trigonal Si₃N₄ (101̄0) grown on cubic SrTiO₃ (110) by r2SCAN+rVV10 with HSE06 band edges => band offset VBM(Si₃N₄) − VBM(SrTiO₃) 1.92 eV, band offset CBM(Si₃N₄) − CBM(SrTiO₃) 4.73 eV
marcasite-type OsSb₂ (110)/hexagonal MoTe₂ (0001) stack by r2SCAN+rVV10 => work of separation 0.415 J/m², shortest film–substrate distance 3.50 angstrom, dipole-induced potential shift at the interface -0.0937 eV